| crystal | space group | system | theory | result |
|---|---|---|---|---|
| SiO2 | Ibam | Sb on Si's site | the study of a defect (r²SCAN, along one configuration coordinate) | full width at half maximum of the defect emission at room temperature 0.76 eV; total Huang-Rhys (HR) factor of the defect centre 16.2 |
| Cd7ZnTe8 | F-43m, #216 | point defect As(Te) | the study of a defect (r²SCAN+rVV10, along one configuration coordinate) | full width at half maximum of the defect emission at room temperature 0.13 eV |
| Zn5Te4Se | P3m1 | Ag on Zn's site | the study of a defect (r²SCAN+rVV10, along one configuration coordinate) | full width at half maximum of the defect emission at room temperature 0.27 eV; total Huang-Rhys (HR) factor of the defect centre 10.9 |
| monoclinic HfO2 | P2_1/c, #14 | point defect Bi(Hf) | the study of a defect (r²SCAN, along one configuration coordinate) | full width at half maximum of the defect emission at room temperature 0.67 eV; total Huang-Rhys (HR) factor of the defect centre 12.6 |
| Ge4Se9 | Pca2_1, #29 | point defect Ta(Se) | the study of a defect (r²SCAN+rVV10, along one configuration coordinate) | full width at half maximum of the defect emission at room temperature 0.47 eV; total Huang-Rhys (HR) factor of the defect centre 76.5 |
| beta-GeS2 | P21/c | Sb on Ge's site | the study of a defect (r²SCAN+rVV10, along one configuration coordinate) | full width at half maximum of the defect emission at room temperature 0.48 eV; total Huang-Rhys (HR) factor of the defect centre 18.3 |
| Zn(N3)2 | P2_1/c, #14 | point defect Na(Zn) | the study of a defect (r²SCAN+rVV10, along one configuration coordinate) | full width at half maximum of the defect emission at room temperature 0.90 eV; total Huang-Rhys (HR) factor of the defect centre 460.4 |
| GeNb2O6 | C2/c, #15 | point defect Cu(Ge) | the study of a defect (r²SCAN, along one configuration coordinate) | full width at half maximum of the defect emission at room temperature 0.53 eV; total Huang-Rhys (HR) factor of the defect centre 11.0 |
| zircon ScVO4 | - | point defect Hf(V) | the study of a defect (r²SCAN, along one configuration coordinate) | full width at half maximum of the defect emission at room temperature 0.57 eV; total Huang-Rhys (HR) factor of the defect centre 13.5 |
| Zn4Te3Se | P-43m, #215 | point defect Tl(Zn) | the study of a defect (r²SCAN+rVV10, along one configuration coordinate) | full width at half maximum of the defect emission at room temperature 0.31 eV; total Huang-Rhys (HR) factor of the defect centre 19.9 |
| Al17O21N3 | P1 | Hg on Al's site | the study of a defect (r²SCAN, along one configuration coordinate) | full width at half maximum of the defect emission at room temperature 0.77 eV; total Huang-Rhys (HR) factor of the defect centre 15.8 |
| AgP15 | P-1, #2 | point defect C(P) | the study of a defect (r²SCAN+rVV10, along one configuration coordinate) | full width at half maximum of the defect emission at room temperature 0.23 eV; total Huang-Rhys (HR) factor of the defect centre 4.7 |
| Nb2MoO8 | P1, #1 | point defect Rh(Nb) | the study of a defect (r²SCAN, along one configuration coordinate) | full width at half maximum of the defect emission at room temperature 0.59 eV; total Huang-Rhys (HR) factor of the defect centre 10.1 |
| GaGeO3 | P-31m | Co on Ge's site | the study of a defect (r²SCAN, along one configuration coordinate) | full width at half maximum of the defect emission at room temperature 0.62 eV; total Huang-Rhys (HR) factor of the defect centre 10.4 |
| Li8TaNb7O24 | R3, #146 | point defect Ru(Nb) | the study of a defect (r²SCAN, along one configuration coordinate) | full width at half maximum of the defect emission at room temperature 0.62 eV; total Huang-Rhys (HR) factor of the defect centre 9.5 |
| CuCdGaS3 | Cm, #8 | point defect P(S) | the study of a defect (r²SCAN, along one configuration coordinate) | full width at half maximum of the defect emission at room temperature 0.20 eV |
| beta-PbO | Pbcm, #57 | point defect Li(Pb) | the study of a defect (r²SCAN+rVV10, along one configuration coordinate) | full width at half maximum of the defect emission at room temperature 0.49 eV; total Huang-Rhys (HR) factor of the defect centre 16.0 |
| Zn2GaPN4 | I-4, #82 | point defect Cu(Zn) | the study of a defect (r²SCAN, along one configuration coordinate) | full width at half maximum of the defect emission at room temperature 0.43 eV; total Huang-Rhys (HR) factor of the defect centre 5.4 |
| CdZn2Se3 | Cc, #9 | point defect Cu(Cd) | the study of a defect (r²SCAN+rVV10, along one configuration coordinate) | full width at half maximum of the defect emission at room temperature 0.23 eV; total Huang-Rhys (HR) factor of the defect centre 8.9 |
| Cu2ZnSiSe2S2 | C2, #5 | point defect Co(Cu) | the study of a defect (r²SCAN, along one configuration coordinate) | full width at half maximum of the defect emission at room temperature 0.26 eV; total Huang-Rhys (HR) factor of the defect centre 6.8 |
| zinc-blende AlP | F-43m, #216 | point defect Mn(Al) | the study of a defect (r²SCAN, along one configuration coordinate) | full width at half maximum of the defect emission at room temperature 0.28 eV; total Huang-Rhys (HR) factor of the defect centre 4.6 |
| ScAl3N4 | Cm, #8 | point defect Ge(N) | the study of a defect (r²SCAN, along one configuration coordinate) | full width at half maximum of the defect emission at room temperature 0.53 eV; total Huang-Rhys (HR) factor of the defect centre 8.7 |
| 3C-SiC | F-43m | Be on Si's site | the study of a defect (r²SCAN, along one configuration coordinate) | full width at half maximum of the defect emission at room temperature 0.34 eV; total Huang-Rhys (HR) factor of the defect centre 5.4 |
| Sn5W8O22 | P6_3/m, #176 | point defect In(Sn) | the study of a defect (r²SCAN, along one configuration coordinate) | full width at half maximum of the defect emission at room temperature 0.46 eV; total Huang-Rhys (HR) factor of the defect centre 12.2 |
| X2-Y2SiO5 | C2/c, #15 | point defect Al(Si) | the study of a defect (r²SCAN, along one configuration coordinate) | full width at half maximum of the defect emission at room temperature 0.71 eV; total Huang-Rhys (HR) factor of the defect centre 20.8 |
| HgCd2Se3 | Cc, #9 | point defect Ge(Se) | the study of a defect (r²SCAN+rVV10, along one configuration coordinate) | full width at half maximum of the defect emission at room temperature 0.25 eV; total Huang-Rhys (HR) factor of the defect centre 16.6 |
| Li5TaO5 | C2/m, #12 | point defect W(Ta) | the study of a defect (r²SCAN, along one configuration coordinate) | full width at half maximum of the defect emission at room temperature 0.76 eV; total Huang-Rhys (HR) factor of the defect centre 11.4 |
| GaAl3P4 | P-43m, #215 | point defect Co(Al) | the study of a defect (r²SCAN, along one configuration coordinate) | full width at half maximum of the defect emission at room temperature 0.31 eV; total Huang-Rhys (HR) factor of the defect centre 7.7 |
| Mg2SnGeP4 | I-4, #82 | point defect Fe(Sn) | the study of a defect (r²SCAN, along one configuration coordinate) | full width at half maximum of the defect emission at room temperature 0.26 eV; total Huang-Rhys (HR) factor of the defect centre 6.2 |
| chalcopyrite MgGeP2 | - | point defect Rh(Ge) | the study of a defect (r²SCAN, along one configuration coordinate) | full width at half maximum of the defect emission at room temperature 0.27 eV; total Huang-Rhys (HR) factor of the defect centre 7.4 |
| β-Ga2O3 | - | point defect Mn(Ga) | the study of a defect (r²SCAN, along one configuration coordinate) | full width at half maximum of the defect emission at room temperature 0.67 eV; total Huang-Rhys (HR) factor of the defect centre 16.5 |
| Cu2GeO3 | Cc, #9 | point defect In(Ge) | the study of a defect (r²SCAN, along one configuration coordinate) | full width at half maximum of the defect emission at room temperature 0.19 eV |